DFT results

[DFT (r2SCAN)] AlIrNiMn (F4̄3m, No. 216): DOS at the Fermi level = 0.23 per eV per atom
[DFT (r2SCAN)] Sn₂Au₄Ba₃ (C2/m, No. 12): DOS at the Fermi level = 0.63 per eV per atom
[DFT (r2SCAN)] Zn₂RhY (Cmcm, No. 63): DOS at the Fermi level = 0.53 per eV per atom
[DFT (r2SCAN)] AlSnS2 (R-3m): DOS at the Fermi level = 0.16 per eV per atom
[DFT (r2SCAN)] Fe₂Mg₂Y₅ (Cmce, No. 64): DOS at the Fermi level = 0.75 per eV per atom
[DFT (r2SCAN)] AlCa (Cmcm, No. 63): DOS at the Fermi level = 0.44 per eV per atom
[r²SCAN+rVV10] RhMnTe₄ (P2/m, No. 10): DOS at the Fermi level = 0.35 per eV per atom
[DFT (r2SCAN)] Sn₂Pd₂Ca (P4/nmm, No. 129): DOS at the Fermi level = 0.43 per eV per atom
[DFT (r2SCAN)] U2IrC2 (I4/mmm): DOS at the Fermi level = 0.67 per eV per atom
[r²SCAN+rVV10] Ba2SbSe3 (Immm): DOS at the Fermi level = 0.17 per eV per atom
[DFT (r2SCAN)] Ag₆Zr₂Sc (R3̄m, No. 166): DOS at the Fermi level = 0.79 per eV per atom
[r²SCAN+rVV10] Y₅SiBi₄ (I4/m, No. 87): DOS at the Fermi level = 0.26 per eV per atom
[r²SCAN+rVV10] La₅GeBi₂ (Pnma, No. 62): DOS at the Fermi level = 0.62 per eV per atom
[DFT (r2SCAN)] TiNb5Mn6 (Immm): DOS at the Fermi level = 0.33 per eV per atom
[DFT (r2SCAN)] Pt₇Hf (I4/mmm, No. 139): DOS at the Fermi level = 0.91 per eV per atom
[DFT (r2SCAN)] YPt4Zn2Al (R-3m): DOS at the Fermi level = 0.39 per eV per atom